{"formula": "Ag3In", "sg": "Pmmn, No. 59", "xc": "TM", "density of electronic states g(E) within roughly 0.2 eV on either side of the Fermi level [states/eV per atom]": 0.316}
{"formula": "Pd5Au4Ag2", "sg": "P-1, No. 2", "case": "(010) surface, 14.5 Å thick film", "xc": "HSEsol", "density of electronic states g(E) within roughly 0.2 eV on either side of the Fermi level [states/eV per atom]": 0.277}
{"formula": "SrCu3", "case": "(11-20) film, t ≈ 10 Å, outermost Cu atoms replaced with Au", "xc": "r2SCAN", "remark": "doubtful", "density of electronic states g(E) within roughly 0.2 eV on either side of the Fermi level [states/eV per atom]": 0.396}
{"formula": "KRuTeO6", "sg": "P312", "case": "(11-20) surface, 7.8 Å film", "xc": "PBEsol", "remark": "not the ground state", "density of electronic states g(E) within roughly 0.2 eV on either side of the Fermi level [states/eV per atom]": 0.283, "spin polarization P close to the Fermi level [%]": 36.37, "maximum local spin moment [Bohr magnetons]": 1.289}
{"formula": "LiYbPb", "case": "(11-20) film, t ≈ 10 Å, outermost Li atoms replaced with Au", "xc": "BEEF-vdW", "remark": "doubtful", "density of electronic states g(E) within roughly 0.2 eV on either side of the Fermi level [states/eV per atom]": 0.555}
{"formula": "MgNi6Ge6", "sg": "P6/mmm, No. 191", "case": "(10-11) surface, 11.4 Å thick film", "xc": "r2SCAN", "density of electronic states g(E) within roughly 0.2 eV on either side of the Fermi level [states/eV per atom]": 0.460}
{"formula": "Al2Cu", "case": "(010) film, about 8 Å thick ({110} on the underlying cubic axes), with Ru for the outermost Cu", "xc": "HSE06", "remark": "doubtful", "density of electronic states g(E) within roughly 0.2 eV on either side of the Fermi level [states/eV per atom]": 0.273}
{"formula": "VSn2S5Se", "sg": "Cm, No. 8", "case": "sheet, 2-layer-thick film", "xc": "vdW-DF", "density of electronic states g(E) within roughly 0.2 eV on either side of the Fermi level [states/eV per atom]": 0.292, "spin polarization P close to the Fermi level [%]": 84.65, "maximum local spin moment [Bohr magnetons]": 1.134}
{"formula": "Nb2CN", "sg": "Cmc21, No. 36", "xc": "r2SCAN", "density of electronic states g(E) within roughly 0.2 eV on either side of the Fermi level [states/eV per atom]": 0.499}
{"formula": "ScIrGa2", "sg": "Cmcm, No. 63", "case": "(110) surface, 3.8 Å thick film", "xc": "PBEsol", "remark": "doubtful", "density of electronic states g(E) within roughly 0.2 eV on either side of the Fermi level [states/eV per atom]": 0.490}
{"formula": "IrZn2Ge", "case": "(0001) film, ca. 8 Å thick, in the ordered crystal's own setting, outermost Zn sites occupied by Cd", "xc": "PBEsol", "density of electronic states g(E) within roughly 0.2 eV on either side of the Fermi level [states/eV per atom]": 0.197}
{"formula": "YIrSn", "sg": "Pnma, No. 62", "case": "(001) surface, 4.0 Å thick film", "xc": "HSE12s", "density of electronic states g(E) within roughly 0.2 eV on either side of the Fermi level [states/eV per atom]": 0.266}
{"formula": "MoIr3", "sg": "P63/mmc, No. 194", "case": "(0001) surface, 4.4 Å thick film", "xc": "r2SCAN", "density of electronic states g(E) within roughly 0.2 eV on either side of the Fermi level [states/eV per atom]": 1.055}
{"formula": "Ca5Au4Ge", "sg": "P4/mmm, No. 123", "xc": "optB88-vdW", "density of electronic states g(E) within roughly 0.2 eV on either side of the Fermi level [states/eV per atom]": 0.580}
{"formula": "SrAgCu2", "sg": "R3m", "case": "(11-20) surface, 8.6 Å film", "xc": "PBEsol", "density of electronic states g(E) within roughly 0.2 eV on either side of the Fermi level [states/eV per atom]": 0.439}
{"formula": "CaNiRuGe2", "sg": "I-4m2", "case": "(100) surface, 8.0 Å film", "xc": "PBEsol", "density of electronic states g(E) within roughly 0.2 eV on either side of the Fermi level [states/eV per atom]": 0.504}